First-principles data

Task: estimate the r2SCAN+rVV10 with HSE06 band edges result for I4/mmm SrO2(001) on I-42m Zr3GeO8(001).
Answer: valence offset (film less substrate) 1.72 eV and conduction offset (film less substrate) 0.70 eV